Simulation summary

compound	space group	method	remark	maximum zone-center phonon frequency (no LO-TO splitting) [cm⁻¹]
InGaSb2Se2Te4	Pm	r2SCAN+D3(BJ)	without LO-TO splitting	203